Computed values

## trigonal scandium tungsten nitride ScW₂N₅ (No. 147)
r²SCAN results
density ρ: 6.65 g/cm3
formation energy ΔEcp relative to the most competing phases: 85 meV per atom
cohesive energy of the solid: 6.30 eV/atom
N(EF): 0.22 per eV per atom

## orthorhombic K₂Po₄Rb₂Zr (No. 62)
r²SCAN results
density ρ: 4.47 g/cm3
formation energy ΔEcp relative to the most competing phases: -12 meV per atom
cohesive energy of the solid: 3.01 eV/atom

## orthorhombic strontium magnesium sulfide Sr₂Mg₃S₅ (No. 63)
r²SCAN results
density ρ: 2.99 g/cm3
formation energy ΔEcp relative to the most competing phases: 87 meV per atom
cohesive energy of the solid: 4.25 eV/atom

## triclinic yttrium nickel oxide Y₃NiO₆ (No. 2)
r2SCAN+U results
density ρ: 5.26 g/cm3
formation energy ΔEcp relative to the most competing phases: 77 meV per atom

## monoclinic strontium titanium indium silicide SrTiInSi₂ (No. 11)
r²SCAN results
density ρ: 4.62 g/cm3
formation energy ΔEcp relative to the most competing phases: 96 meV per atom
cohesive energy of the solid: 4.18 eV/atom
N(EF): 0.34 per eV per atom

## rhombohedral intermetallic K₃Au₃Bi₂ (No. 166)
r2SCAN+rVV10 results
density ρ: 7.76 g/cm3
formation energy ΔEcp relative to the most competing phases: -19 meV per atom
cohesive energy of the solid: 2.80 eV/atom

## orthorhombic cobalt nickel boride CoNi₂B₂ (No. 58)
r²SCAN results
density ρ: 7.92 g/cm3
cohesive energy of the solid: 5.55 eV/atom
N(EF): 0.467 per eV per atom

## monoclinic copper silicide Cu₅Si₂ (No. 12)
r²SCAN results
density ρ: 7.40 g/cm3
formation energy ΔEcp relative to the most competing phases: 32 meV per atom
cohesive energy of the solid: 4.16 eV/atom
N(EF): 0.25 per eV per atom

## monoclinic antimony(III) oxide (No. 12), spin polarization neglected
r2SCAN+rVV10 results
density ρ: 4.83 g/cm3
cohesive energy of the solid: 4.19 eV/atom
experimental value: Sb2O3 (phase not stated): cohesive energy = 4.14 eV per atom (heats of formation); Sb2O3 (valentinite, Pccn): density = 5.7 g/cm³

## monoclinic lanthanum yttrium molybdenum nitride LaYMo₂N₆ (No. 15)
r²SCAN results
density ρ: 5.15 g/cm3
cohesive energy of the solid: 5.87 eV/atom

## ScAl3O6 (P21/c)
r²SCAN results
density ρ: 3.59 g/cm3
formation energy ΔEcp relative to the most competing phases: 58 meV per atom
cohesive energy of the solid: 6.57 eV/atom

## tetragonal hafnium silicide Hf₃Si₅ (No. 141)
r²SCAN results
density ρ: 8.57 g/cm3
formation energy ΔEcp relative to the most competing phases: 8 meV per atom
cohesive energy of the solid: 5.94 eV/atom
N(EF): 0.25 per eV per atom

## rhombohedral AsIn₅P₄ (No. 160)
r2SCAN+rVV10 results
density ρ: 4.94 g/cm3
formation energy ΔEcp relative to the most competing phases: 4 meV per atom
cohesive energy of the solid: 3.40 eV/atom

## cubic titanium manganese carbide Ti₁₂Mn₁₂C₅ (No. 216), spin polarization neglected
r²SCAN results
density ρ: 6.17 g/cm3
cohesive energy of the solid: 4.81 eV/atom
N(EF): 0.948 per eV per atom

## SrMoO2 (P4/mmm)
r2SCAN+U results
density ρ: 6.05 g/cm3
formation energy ΔEcp relative to the most competing phases: 154 meV per atom

## Ag5TiS4 (P-1)
r2SCAN+rVV10 results
density ρ: 5.88 g/cm3
formation energy ΔEcp relative to the most competing phases: 44 meV per atom
cohesive energy of the solid: 3.78 eV/atom